Computed values

* CoNi2Ag3In6 in Pm: HSE06 hybrid DFT theoretical energy gap 0.00 eV
* Co2Cu2In2BiSb in P1, 67% unlike-species pairs, P1 ordering: DFT (PBEsol) theoretical energy gap 0.00 eV
* Ti2CrCN2 in Fmm2, at 4 gigapascals: PBEsol+DMFT theoretical energy gap 0.00 eV
* Zr6RuCd2 in P-62m: DFT (PBEsol) theoretical energy gap 0.00 eV